Simulation summary

According to DFT (r2SCAN), an O atom (neighbours Ga at 1.89 Å (which has 5 O), Zn at 1.99 Å (4 O), Zn at 2.06 Å (4 O), Ga at 2.10 Å (5 O); 2.58 Å from the defect) at an O vacancy holding two H (charge +1; as two H on metals; the missing O was bonded to 2 In, 1 Ga and 1 Zn; nearest metals Ga at 2.1 Å, In at 2.2 Å, Zn at 2.3 Å, In at 2.5 Å and Zn at 3.2 Å) in InGaZnO₄ in the amorphous phase (remark: a learned potential made the glass; the structure isn't a minimum in HSE06; this form is never the stable one in HSE06) has a ¹⁷O a_iso of -27.0 MHz, a ¹⁷O hyperfine tensor eigenvalue closest to zero of -11.9 MHz, a ¹⁷O hyperfine principal value (intermediate in magnitude) of -12.0 MHz and a ¹⁷O HFC tensor principal value of greatest magnitude of -56.9 MHz.